TiNb2C2(01-18) [No. 166] | PBEsol | work function φ: 3.78 eV
Bi2TiO5 [Cmc21] | HSE06 | κ_ph at 300 K along the most thermally conductive direction, from the BTE at the HSE06 level: 1.89 W/mK
ScAl(BO3)2 [R-3] | r²SCAN | clamped-ion permittivity ε_∞ computed with the r2SCAN functional: 3.37
Ba2Y2O5 [No. 55] | r²SCAN | atomic volume: 17.9 Å3/atom
orthorhombic SrPbO3 | r²SCAN, without spin-orbit coupling, over all directions | electron effective mass: 0.60 m₀
Pb4Os6O19 [No. 197] | r²SCAN | mean interband contribution to Im ε between 800 and 2500 nm: 13.3 | average C_abs/V of a small sphere in water (λ = 700–1350 nm): 7.1 μm² per μm³ | average C_abs/V of a small sphere in water (λ = 400–700 nm): 18.3 μm² per μm³
BiS2 [No. 12] | r²SCAN+rVV10 | heat of formation: -0.37 eV/atom
Ta2CrB2 [P4/mbm] | r²SCAN | B_0: 296 GPa
HoCu2Ge2 [I4/mmm] | r²SCAN+rVV10, from the Fermi surface | average plasma frequency ω_p: 4.76 eV
Li4BaPd2 [No. 136] | anisotropic Eliashberg theory in r²SCAN | r2SCAN superconducting critical temperature from the anisotropic Eliashberg equations with any spin–orbit coupling (SOC) correction applied: 0.0 K
MgAl7 [No. 225], wavelength: 555, thickness: 10 | r²SCAN | b* component in CIE L*a*b* color space: -1 | C* value in CIELAB colour space: 2 | solar absorption efficiency of a flat surface: 12 % | visible light transmittance of a film 10 nm thick: 6.9 % | energy width of the hyperbolic regime: 0.00 eV | ΔR between polarizations at 555 nm: 0 points
HgZrS2 [No. 12] | Meep, on r²SCAN+rVV10 | wire grid polarizer contrast ratio at 365 nm: 16.1 dB | pass-axis transmittance of the wire grid at 365 nm: 66 %